MoZn [P21/m] was studied in r²SCAN+rVV10 (remark: doubtful: it includes the strain energy of another functional's geometry), where its E_form equals 0.05 eV/atom.
Within DFT (PBEsol), Cu2AgAlS4 [I-42m] is found to have a bulk modulus B of 85 GPa.
GeGaAsSe [P3m1] was studied in r²SCAN+D3(BJ), where its volumetric mass density equals 5.036 g/cm³, its average nearest-neighbor distance equals 2.438 Å, its length of lattice vector a equals 3.775 Å, its unit cell dimension c equals 7.915 Å and its mean bond length between the Se site and its 3 nearest neighbours equals 2.456 Å.
Cs2P2SO5 [Imm2] (+1% biaxial strain parallel to (001)) was studied in rSCAN, where its theoretical bandgap equals 4.71 eV.
CaAl2Si2-type BaCd2As2 [P-3m1] (at 2 GPa) was studied in LAK, where its mean atomic volume equals 28.2 Å³/atom.
Within r2SCAN meta-GGA, CaNiSn [P4/nmm] is found to have a density of states N(E) averaged over approximately EF ± 0.2 eV of 0.701 states/eV per atom.
Within PET-OMat-S (machine-learned potential), WRuCoPt [Pmmm] is found to have a bulk modulus B of 263 GPa.
Within r2SCAN meta-GGA, Sr4Au4As3P [Imm2] (-0.5% biaxial strain parallel to (001)) (remark: without LO-TO splitting) is found to have a maximum zone-center phonon frequency (no LO-TO splitting) of 306 cm⁻¹.